Calculated properties

single Sn adatom on Si(111) with one CH3 on each top Si atom, no reaction with the surface by rev-vdW-DF2 (remark: the same calculation in r2SCAN+rVV10 missed its lab check; the program warned about an electronic state) → binding energy against the free atom (positive if bound) 0.38 eV
Al3Hf (I4/mmm), interstitial C next to a vacancy of Al, vacancy on the 4d Al site, in a hole beside the vacant site, D022 structure by DFT (r2SCAN) → relaxation volume (256-site supercell) 7.8 Å³, distance from the defect atom to the nearest Al atom 1.99 Å, distance from the C defect atom to the center of the vacant site 2.41 Å, Bader charge of the C defect atom -2.81 e
the aqueous cleavage of the Si-N bond of SiH(OH)2-NHSiH3 (a cluster model of silicon nitride) by H2PO4⁻, 3 further explicit waters, etchant at 1 mol/L, associative path by PBE0-D3(BJ)/SMD//B3LYP-D4 (remark: this method missed its lab check) → Gibbs energy of the reactant complex relative to the separated reactants (25 °C) -2.2 kJ/mol, Gibbs energy of the first transition state relative to the separated reactants (Si-O forms, 25 °C) 55.8 kJ/mol, Gibbs energy of the intermediate relative to the separated reactants (adduct, 25 °C) 5.1 kJ/mol, Gibbs energy of the product complex relative to the separated reactants (25 °C) -30.6 kJ/mol
amorphous oxide with a metal composition of In:Ga:Zn = 4:2:3, O atom (bonded to 3 In and 1 Zn; 3.03 Å from the defect) at an O vacancy with one H 2.2 Å away (charge -1; as H on metal; the missing O was bonded to 2 In and 2 Ga; the metals nearest to the vacant site are In at 1.5 Å, Zn at 1.7 Å, In at 2.3 Å, Ga at 2.8 Å and Ga at 3.7 Å) by DFT (r2SCAN) (remark: not checked against measurements; a learned potential made the glass; metals trap two of the electrons, and in HSE06 such forms are almost never as stable as charge +1; without the cell's charged background, about 0.2 eV higher per unit of positive charge; with the core hole its sign may differ) → initial-state O 1s binding-energy shift (relative to its element's mean in the defect-free film) -0.20 eV, initial-state O 1s binding-energy shift (relative to the same atom without the defect) 0.14 eV
HfZrO4 (Pc), Sc on Hf's site next to interstitial H, net spin 1 μB at charge -1 and 0 μB at charge -2 by HISS (remark: one charge is never the lowest (negative U); the host also self-traps holes; such values missed their lab check) → vertical emission energy if radiative (hole capture at charge -2) 1.15 eV
fluorinated β-Ga2O3(010) with 11.6 F/nm², ligand transfer F* + CH3COCl → Cl* + CH3COF, which hands Cl to a top Ga atom (originally bonded to 3 F and 2 O), surface unit cell of 1.37 nm² by r2SCAN+rVV10 (remark: the ligand ends on another atom; the surface is metastable, as it has a lower form) → Cl-Ga distance in the product between the atoms that were meant to bond 3.57 Å
non-crystalline SiCN hydrogenated to 21 at.% H (cell formula Si46N32C26H28), reaction Si-H + HCl → Si-Cl + H2 of one molecule with one Si-H bond, attack at Si with 1 H, 1 N and 2 C nearest neighbors, breaking a typical 1.49 Å bond to H, itself attached to 1 Si by r2SCAN on r2SCAN+rVV10 geometries (remark: the same calculation in r2SCAN+rVV10 missed its lab check on reaction energies; the glass is a bond-switching model; other bonds change too; this glass's gap and easiest reactions may be those of defects) → reaction energy (from the free gas and the empty glass, with the by-product removed to the gas, negative if favourable) -0.80 eV
alpha-Al2O3, lanthanum–carbon defect pair (La_Al–C_Al), charge 0, spin 1/2, about C1 symmetry, nucleus: La with 10 O at 2.11 to 2.97 Å, part of the defect, 3.17 Å from the atom with the most spin by PBEsol on HSE06 geometries → net spin on the atom (in its Voronoi cell) 0.008 electrons
fluorinated rutile SnO2(110), with 9.3 F per nm², reaction Sn* + 4 F* + 2 NH3(g) → Sn vacancy + SnF4(NH3)2(g) at a top Sn atom (originally bonded to 5 O and 1 F), 1.29 nm² cell by RPBE//r2SCAN+rVV10 (remark: not checked against measurements; sensitive to the slab's thickness) → overall reaction energy per atom removed 1.02 eV
InGaZnO4 (R3m) with [Tl_Ga] = 7.7×10²⁰ cm⁻³ (6.25% of all Ga sites), crystal with separate Ga and Zn layers, neutral dopants in a periodic supercell, undoped r2SCAN lattice parameters, without SOC by DFT (r2SCAN) (remark: not checked against measurements) → band velocity relative to the undoped band's (corrected for the array's band folding, conduction band, at the level that one electron per dopant would reach) 0.97, spectral weight kept by the unfolded band (conduction band, at the level that one electron per dopant would reach) 83 %, share of the band on Tl (conduction band, at the level that one electron per dopant would reach) 11 %, share of the band on the replaced atom before doping (conduction band, at the level that one electron per dopant would reach) 1.0 %
diamond (C), silver substitutional (Ag_C), +2 charge state, S = 1/2, near-C3v symmetry by hybrid DFT (HSE06) → net spin on all the Ag atoms 0.13 electrons, net spin on all the C atoms 0.87 electrons
amorphous In-Ga-Zn oxide (In:Ga:Zn = 1:4:1), O vacancy holding one H (charge 0; as H on metal; the missing O was bonded to 1 In, 1 Ga and 1 Zn; nearest metals Zn at 2.3 Å, Ga at 2.4 Å, In at 2.6 Å, Ga at 2.9 Å and Zn at 3.1 Å) by LAK on r2SCAN geometries (remark: not checked against measurements; a learned potential made the glass; this form is never the stable one in HSE06) → standard deviation of the whole ESR pattern from In, Ga and H hyperfine splittings 97.0 mT, standard deviation of the whole ESR pattern from In, Ga and H hyperfine splittings (without the nucleus that adds most) 6.2 mT, participation ratio of the spin (as a share of a cell of about 170 atoms) 0.036